[SevenNet-l3i5 (machine-learned potential)] half-Heusler YNiBi [F-43m]: softest optical mode frequency at q = 0 (negative if unstable) = 120.5 cm^-1